Simulation summary

| compound | symmetry | system | functional | remark | E_surf [J m-2] |
|---|---|---|---|---|---|
| TiNiSb | F-43m | (100) surface, no spin | DFT (LDA) | - | 1.63 |
| HfGeBr₄Cl₂ | P1, No. 1 | (110) surface | DFT (r2SCAN) | - | 0.10 |
| NbNOF₆ | I2₁3, No. 199 | (110) surface | r²SCAN+rVV10 | - | 0.18 |
| AgHgCdInS4 | I-4 | (101) surface | r²SCAN+rVV10 | may be polar | 0.61 |
| Mg₂Li₂SiTe | R3̄m, No. 166 | (0001) surface | DFT (r2SCAN) | - | 0.39 |
| Rh₃NiFe₈ | P4/mmm, No. 123 | (201) surface | DFT (r2SCAN) | - | 2.42 |
| B2 AgMg | Pm3̄m, No. 221 | (110) surface | DFT (r2SCAN) | - | 0.95 |
| SrLaNi2O6 | Fm-3m | (211) surface | DFT (r2SCAN) | - | 1.38 |
| VHg₂O₃ | P1̄, No. 2 | (012) surface | DFT (r2SCAN) | - | 0.25 |
| Hf₂LuCaN₄ | Imma, No. 74 | (110) surface | DFT (r2SCAN) | - | 1.33 |
| GaZn₂AgTe₄ | I4̄2m, No. 121 | (102) surface | DFT (r2SCAN) | - | 0.31 |
| GaMg₂SbN₄ | I4̄, No. 82 | (121) surface | DFT (r2SCAN) | may be polar | 1.90 |
| CoZnS₂ | P4̄m2, No. 115 | (201) surface | DFT (r2SCAN) | may be polar | 0.79 |
| CuSbTe₂ | P3m1, No. 156 | (011̄1) surface | DFT (r2SCAN) | - | 0.21 |
| LuBO₃ | P6̄2c, No. 190 | (101̄2) surface | DFT (r2SCAN) | - | 1.36 |
| ZnCdSbAs | P2₁/c, No. 14 | (010) surface | DFT (r2SCAN) | - | 0.42 |
| AuCuTl₂Ge₂Te₆ | C2/c, No. 15 | (010) surface | DFT (r2SCAN) | perhaps lowered by a distortion | 0.17 |
| AlYTeO₆ | P3̄1c, No. 163 | (101̄1) surface | DFT (r2SCAN) | may be polar | 1.59 |
| GdBiFe2O6 | R3 | (10-14) surface | DFT (r2SCAN) | - | 1.07 |
| Pb₅Ca | Cmmm, No. 65 | (010) surface | DFT (r2SCAN) | - | 0.39 |
| K₂GeH₂ | P1̄, No. 2 | (011̄) surface | DFT (r2SCAN) | - | 0.15 |
| Rh₃AlCo₂Se₂S₆ | R3̄m, No. 166 | (101̄4) surface | r²SCAN+rVV10 | - | 1.28 |
| Al₂SrO₄ | C2, No. 5 | (110) surface | DFT (r2SCAN) | - | 1.42 |
| Si₅C₆ | R3̄c, No. 167 | (112̄0) surface | DFT (r2SCAN) | - | 2.69 |